First-principles data

DFT (r2SCAN) gives Y4MnFe3O12 (Pc) a largest altermagnetic splitting of 0.11 eV, a mean altermagnetic splitting of 0.012 eV and a lead of the best altermagnetic order over the best other of 0.0 meV per magnetic atom. r²SCAN+U gives the nickel iridium oxide Ni₂IrO₅ (P1̄, #2) (remark: the magnetic order is undecided) a net moment of 0.12 μB per atom. DFT (r2SCAN) gives the holmium gallium aluminum silicide Ho₄Ga₂AlSi₂ (C2/m, #12) a density of 7.62 g/cm³, an energy above competing phases of 47 meV/atom and a states at Fermi level of 0.46 per eV per atom. DFT (r2SCAN) predicts that epsilon-TaN(213̄0) surface (P6̄2m, #189) has a surface energy of 3.07 J/m². hybrid DFT (HSE06) gives the lanthanum copper titanium oxide La₂CuTiO₆ (Pca2₁, #29) a volume of 12.9 Å³ per atom. r²SCAN+rVV10 predicts that Li5 Sb1 Te1 (I4₁md, #109) has a density of 3.41 g/cm³, an energy above competing phases of 22 meV/atom and a cohesive energy of 2.81 eV/atom. PBEsol+DMFT at 600 K with a fixed double counting, paramagnetic predicts that Mn1 O1 Ru1 Ti1 Zr3 (F4̄3m, #216) (double counting: fixed, bands: pbesol, kelvin: 600) has a paramagnet's gap by DMFT of 0.0 eV, a mass enhancement by DMFT of 1.50, an electronic heat capacity coefficient γ by DMFT, per formula unit of 24.3 mJ/(mol K²), a lasting local moment by DMFT of 1.20 μB and an instantaneous local moment by DMFT of 2.48 μB. DFT (r2SCAN) predicts that the zirconium boride ZrB₈ (R3̄m, #166) has a net moment of 0.00 μB per atom.